Simulation summary

Within DFT (r2SCAN), the Li–Sr complex (Li_i–Sr_Hf) in m-hafnium oxide (total magnetic moment 0 μB for q = +1 and 1 μB for q = 0) (remark: one charge is never the lowest (negative U); the carrier changes its orbital on the way; one vibration describes it poorly; the host also self-traps holes; from an extrapolated curve; such barriers missed their lab check, and real ones can be far lower) is found to have a Marcus capture barrier (hole capture at charge 0) of 0.77 eV.

The etch step (*C)3SiH + Cl(g) → (*C)3Si• + HCl(g) (Cl• taking H) on H-covered 4H-SiC(0001) with one adatom bound to each topmost Si (simulation cell of 0.98 nm²) was studied in RPBE//r²SCAN+rVV10 (remark: not checked against measurements; on the hexagonally stacked one of this polytype's two terraces; without the halogen atom's spin-orbit coupling), where its reaction energy (from the separated reactants to the separated products) equals -0.76 eV.

Within PBEsol ΔSCF on r²SCAN+rVV10 geometries, an As atom (in AsH2; bonded to 2 H, and to Si of the surface) of reacted AsH3 (split into AsH2 (on Si) and H (on Si)) on clean p(2×2)-reconstructed Si0.5Ge0.5(100) surface with asymmetric dimers (0.82 nm⁻² coverage) (remark: its lab check passed, but had no case like this; one random arrangement of the alloy; its calibration, in a metal, may not carry over; other products may be lower) is found to have a core-level As 3d5/2 binding energy (from the vacuum level of the adsorbate-free surface, calibrated to one measured line) of 46.20 eV.

Within DFT (r2SCAN), an O atom (bonded to 2 In and 1 Ga; 3.35 Å from the defect) at an O vacancy holding one H (charge +1; as H on metal; the missing O was bonded to 2 In and 1 Ga; nearest metals Ga at 2.0 Å, In at 2.3 Å, In at 2.7 Å, Zn at 3.7 Å and Ga at 3.8 Å) in amorphous oxide with a metal composition of In:Ga:Zn = 10:1:1 (remark: not checked against measurements; a learned potential made the glass; without the cell's charged background, about 0.2 eV higher per unit of positive charge; with the core hole its sign may differ) is found to have an initial-state O 1s binding-energy shift (relative to its element's mean in the defect-free film) of 0.15 eV and an initial-state O 1s binding-energy shift (relative to the same atom without the defect) of 0.06 eV.

interstitial O near the a-HfO2/a-SiO2 interface (z = 4.0 Å into a-SiO2 (z = 0 at interface 1), nearest bonded atoms 2 O at q = +2 and 3 Hf at q = -2) was studied in HISS (remark: one site in one model; its depth differs with its charge; the same calculation in HSE06 missed its lab check), where its transition level above valence band of amorphous HfO2 (+2/+1) equals 1.12 eV.

Within RPBE ΔSCF on r²SCAN+rVV10 geometries, an N atom (bonded to 2 C and W, and to Cu of the surface; one of 2 alike) of intact adsorbed W(NtBu)2(NMe2)2 on bare Cu(111) (coverage 0.67 per nm²) (remark: its lab check passed, but had no case like this) is found to have a core-level N 1s binding energy (from the Fermi level, calibrated to one measured line) of 398.71 eV.

HCN on Si-terminated tetragonal WSi2(112) with 14.5 preadsorbed Si atoms/nm² (in-plane cell area 1.24 nm²) was studied in optB88-vdW//rev-vdW-DF2 (remark: the same calculation in rev-vdW-DF2 missed its lab check on clean surfaces; an adsorbed state may be short-lived; the surface itself rearranges; the search may have missed a lower arrangement of the layer), where its change in adsorption energy from the clean surface (positive if weaker) equals -0.17 eV.

An O atom (bonded to 3 In and 1 Zn; 3.02 Å from the defect) at interstitial H (charge -1; as a hydroxyl; nearest metals Zn at 2.5 Å, Zn at 2.5 Å, In at 2.6 Å, In at 2.9 Å and In at 3.1 Å) in amorphous In-Zn oxide (In:Zn = 1:1) was studied in HSE06 on r²SCAN geometries (remark: such values missed their lab check; a learned potential made the glass; it may ionize in a larger cell; metals trap two of the electrons, and in HSE06 such forms are almost never as stable as charge +1; includes a lasting rearrangement of the glass), where its quadrupole coupling C_Q of ¹⁷O equals -2.11 MHz.

N on O's site next to interstitial Li in alpha-quartz SiO2 (space group P3221) (net spin 1 μB at charge -1 and 0 μB at charge -2, in a metastable form at charge -1) was studied in DD-r²SCAN (remark: one charge is never the lowest (negative U); the pair isn't bound at some charges; such values missed their lab check), where its relaxation energy (charge -1, from the geometry of charge -2) equals 2.34 eV and its relaxation energy (charge -2, from the geometry of charge -1) equals 2.75 eV.

An O atom (bonded to 2 Ga and 1 Zn; 3.62 Å from the defect) at an O vacancy holding one H (charge -1; as H on metal; the missing O was bonded to 2 Ga and 1 Zn; nearest metals Ga at 1.7 Å, Zn at 2.0 Å, Ga at 2.5 Å, Zn at 3.0 Å and Ga at 3.1 Å) in gallium zinc oxide (amorphous, 2 Ga per 1 Zn) was studied in DFT (r2SCAN) (remark: not checked against measurements; a learned potential made the glass; metals trap two of the electrons; without the cell's charged background, about 0.2 eV higher per unit of positive charge; with the core hole its sign may differ), where its initial-state O 1s binding-energy shift (relative to its element's mean in the defect-free film) equals -0.22 eV and its initial-state O 1s binding-energy shift (relative to the same atom without the defect) equals -0.73 eV.

The recoil ejection of N from the surface of initially bare cubic TaN(100), then modified (added O: 5.2 per nm²) (single recoil event of 10.39 eV, N knocked outward at 0° to the surface normal, starting 0.81 Å below the highest atom, 3 N-Ta bonds to the substrate, 0.77 nm² supercell at 0 K) was studied in r²SCAN molecular dynamics, where its magnetic moment within the N's atomic spheres (at 57.82 fs) equals 1.82 μB and its magnetic moment within the N's atomic spheres (at 73.14 fs) equals 1.89 μB.

Ti on Ga's site next to interstitial H in β-Ga2O3 (space group C2/m) (charge +1, spin 1/2, on the Ga site with 6 O at a mean 2.00 Å, about C1 symmetry, nucleus: Ga with 4 O at 1.83 to 1.87 Å, 3.42 Å from the atom with the most spin) was studied in PBEsol on HSE06 geometries (remark: the isotropic part lacks core polarization), where its isotropic ⁶⁹Ga hyperfine coupling a equals 21.7 MHz and its axial ⁶⁹Ga hyperfine coupling b (A∥ = a + 2b) equals 0.68 MHz.